First-principles data

formula; symmetry; theory; mean Bader atomic volume of strontium [Å3]; mean Bader atomic volume of nickel [Å3]; mean Bader atomic volume of palladium [Å3]; mean Bader atomic volume of gallium [Å3]
SrNiPd2Ga4; R-3m; r²SCAN; 20.5; 12.6; 21.0; 17.1